* WC-type VN (space group P-6m2), (21-31) surface: r²SCAN γ_surf 3.51 J/m^2
* CoPd5Si2 (space group P-1), (001) surface: r²SCAN γ_surf 1.60 J/m^2
* triclinic Sr₃LaMo₃O₁₂ (0 0 1) (space group P1̄, triclinic): r²SCAN γ_surf 0.63 J/m^2
* In2TeSe (space group P-6m2), (10-13) surface: r²SCAN+rVV10 γ_surf 0.52 J/m^2
* orthorhombic MnRhB (2 1 0) (space group Pnma, orthorhombic): r²SCAN γ_surf 1.99 J/m^2
* cubic Sc₃HfH₈ (1 1 1) (space group Pm3̄m, cubic): r²SCAN γ_surf 1.08 J/m^2
* Li3ScP2 (space group P-3m1), (01-13) surface: r²SCAN (remark: perhaps lowered by a distortion) γ_surf 0.80 J/m^2
* tetragonal ScTi₁₄FeC₁₅H (1 0 0) (space group I4̄m2, tetragonal): PBEsol γ_surf 1.82 J/m^2
* tetragonal Tl₂BaGeTe₄ (1 0 0) (space group P4̄2₁c, tetragonal): r²SCAN γ_surf 0.18 J/m^2
* rhombohedral Al₃O₃N (011̄2) (space group R3̄m, rhombohedral): r²SCAN (remark: may be polar) γ_surf 1.98 J/m^2
* monoclinic Tl₃SrBiTe₄ (0 0 1) (space group Cm, monoclinic): r²SCAN+rVV10 γ_surf 0.29 J/m^2
* triclinic Cd₃Cr₉TeS₁₅ (1 1 0) (space group P1, triclinic): r²SCAN γ_surf 0.72 J/m^2